First-principles data

DFT-LDA predicts that SbNbAs2Cl2 in P3m1 (on the lattice of SbNbP2Cl2) has a density of states N(E) averaged over approximately EF ± 0.2 eV of 0.668 states/eV per atom. DFT-LDA gives NiAuCuAl in F-43m, No. 216 a density of states N(E) averaged over approximately EF ± 0.2 eV of 0.433 states/eV per atom and an average vF of 7.951 10⁵ m/s. DFT (PBE) predicts that HgSbSe2 in R-3m has a density of states N(E) averaged over approximately EF ± 0.2 eV of 0.512 states/eV per atom and an average vF of 6.676 10⁵ m/s. DFT (PBE) predicts that Ti5C2N3 in I4/mmm, No. 139 (+0.5% (110) biaxial strain) has a density of states N(E) averaged over approximately EF ± 0.2 eV of 0.340 states/eV per atom, a strain energy per atom of 0.984 meV per atom and a mean in-plane stress σ∥ (positive = tensile) of 3.009 GPa. DFT (PBE) gives Ta5NbSb2 in P-4m2, No. 115 (+2% (001) biaxial strain, out-of-plane dimension fixed) a density of states N(E) averaged over approximately EF ± 0.2 eV of 0.421 states/eV per atom, a strain energy per atom of 19.63 meV per atom and a mean in-plane stress σ∥ (positive = tensile) of 8.170 GPa. DFT (PBE) predicts that a 2D sheet of Hf2TaS2Se4 has a density of states N(E) averaged over approximately EF ± 0.2 eV of 0.305 states/eV per atom. DFT (PBE) predicts that W2ZrTiN4 in Pmm2, No. 25 has a density of states N(E) averaged over approximately EF ± 0.2 eV of 0.477 states/eV per atom. PBE+D3(BJ) predicts that ZrSSe in R3m, No. 160 has a density of states N(E) averaged over approximately EF ± 0.2 eV of 0.153 states/eV per atom and an average vF of 1.796 10⁵ m/s. optB88-vdW predicts that Co2GaAl in P4/mmm, No. 123 has a density of states N(E) averaged over approximately EF ± 0.2 eV of 0.543 states/eV per atom and an average vF of 2.489 10⁵ m/s. DFT (PBE) gives Cu (copper) in Im-3m, No. 229 a density of states N(E) averaged over approximately EF ± 0.2 eV of 0.299 states/eV per atom and an average vF of 10.96 10⁵ m/s. DFT (PBE) gives In3NSb2 in I-4m2, No. 119 a density of states N(E) averaged over approximately EF ± 0.2 eV of 0.332 states/eV per atom. DFT (PBEsol) predicts that Mn3Ag2Cu5 in P4/mmm, No. 123 has a density of states N(E) averaged over approximately EF ± 0.2 eV of 0.598 states/eV per atom, a spin polarisation near the Fermi level of -53.73 % and a maximum site-projected spin moment of 3.414 μB. DFT (PBE) predicts that Cr3Si-type V3Co (in the V3Rh lattice) (remark: doubtful) has a density of states N(E) averaged over approximately EF ± 0.2 eV of 0.861 states/eV per atom. GFN1-xTB (tight binding) gives Ge9C in Cm, No. 8 (+3% (010) biaxial strain, out-of-plane dimension fixed) a density of states N(E) averaged over approximately EF ± 0.2 eV of 0.040 states/eV per atom, a strain energy per atom of 20.06 meV per atom and a mean in-plane stress σ∥ (positive = tensile) of 4.614 GPa. DFT (r2SCAN) predicts that rutile platinum(IV) oxide in P4_2/mnm, No. 136 has a density of states N(E) averaged over approximately EF ± 0.2 eV of 0.337 states/eV per atom. rVV10 gives Pb2Ge2Se3Te3 in Cm (-1.5% biaxial strain in the (001) plane) a density of states N(E) averaged over approximately EF ± 0.2 eV of 0.607 states/eV per atom, a strain energy per atom of 1.526 meV per atom and a mean in-plane stress σ∥ (positive = tensile) of -0.518 GPa. DFT (PBE) predicts that LiBa6Sc in P-6m2, No. 187 has a density of states N(E) averaged over approximately EF ± 0.2 eV of 2.000 states/eV per atom. vdW-DF-cx predicts that Na2ReMoO6 in R-3, No. 148 (+3.6% shear deformation between [1-100] and [0001]) has a density of states N(E) averaged over approximately EF ± 0.2 eV of 0.274 states/eV per atom, a strain energy per atom of 4.292 meV per atom and a shear stress component of 3.703 GPa. DFT (PBEsol) predicts that FeB-type TiSi in Pnma (-0.5% uniaxial strain along [010]) has a density of states N(E) averaged over approximately EF ± 0.2 eV of 0.303 states/eV per atom, a strain energy per atom of 0.285 meV per atom and a uniaxial tensile stress (negative in compression) of -1.105 GPa. PBE+U gives La2TiFeO6 in P4/mmm, No. 123 a density of states N(E) averaged over approximately EF ± 0.2 eV of 0.217 states/eV per atom and a spin polarisation near the Fermi level of -71.36 %. DFT (PBEsol) gives TiGeSi in F222, No. 22 (+0.5% (001) biaxial strain) a density of states N(E) averaged over approximately EF ± 0.2 eV of 0.358 states/eV per atom, a strain energy per atom of 0.495 meV per atom and a mean in-plane stress σ∥ (positive = tensile) of 1.408 GPa. revTPSS gives PbHgTe2 in R-3m, No. 166 (under 3 GPa) a density of states N(E) averaged over approximately EF ± 0.2 eV of 0.336 states/eV per atom and an average vF of 6.874 10⁵ m/s. DFT-LDA gives Sr2TiRuO6 in P4/mmm, No. 123 (+1.5% (001) biaxial strain, out-of-plane dimension fixed) a density of states N(E) averaged over approximately EF ± 0.2 eV of 0.375 states/eV per atom. LAK predicts that CrMnSTe in P3m1, No. 156 has a density of states N(E) averaged over approximately EF ± 0.2 eV of 0.413 states/eV per atom, an average vF of 3.211 10⁵ m/s, a spin polarisation near the Fermi level of -90.01 % and a maximum site-projected spin moment of 4.007 μB.